Computed values

MgMnAs (space group P4/nmm) | r²SCAN | plasma frequency ω_p 1.55 eV | √⟨v_F²⟩ 1.81 ×10⁵ m/s | resistivity–mean free path product (ρλ) 42.9 ×10⁻¹⁶ Ω m² | lowest Drude plasma frequency 1.53 eV | highest plasma frequency ω_p in any direction 1.57 eV | ρλ product along the best axis 40.8 ×10⁻¹⁶ Ω m²
Mg2Ga5 (space group C2/m) | r²SCAN | mean Bader atomic volume of magnesium 6.5 Å^3 | mean Bader atomic volume of gallium 22.7 Å^3